Simulation summary

[r2SCAN] HfZrO4 (space group Pc), Y on Zr's site next to interstitial H, net spin 0 μB at charge 0 and 1 μB at charge -1 (remark: one charge is never the lowest (negative U); one charge would lose its carrier to a band; from an extrapolated curve; such barriers missed their lab check, and real ones can be far lower): classical capture barrier from the configuration-coordinate curves (electron capture at charge 0) = 0.31 eV, Marcus capture barrier (electron capture at charge 0) = 0.33 eV
[LAK with a full core hole on r²SCAN geometries] amorphous InZnO_x (In/Zn = 2/1), O atom (neighbours Zn at 1.92 Å (which has 4 O), Zn at 1.93 Å (4 O), Zn at 1.95 Å (4 O), Zn at 1.99 Å (4 O)), defect-free, quenched sample 3, 1 eV broadening, energy scale calibrated to ZnO's measured peak (remark: not checked against measurements; a learned potential made the glass): peak cross-section of the O K-edge absorption (the only peak) = 1.41 Mb